crystal  space group  method  remark  ΔEf [eV/atom]  lab value
1T-titanium(IV) selenide  -  PET-MAD-S 1.6 (machine-learned potential)  doubtful: it includes the strain energy of another functional's geometry  -1.29  -
Sn₄S₂TeSe₅  Pm, no. 6  PBE+D3(BJ)  -  -0.36  -
nisbite (nickel diantimonide)  -  LDA  -  -0.15  formation enthalpy -74.1 kJ/mol (ε)
Ge₂SeS₃  C2, no. 5  r2SCAN+D3(BJ)  doubtful: it includes the strain energy of another functional's geometry  -0.42  -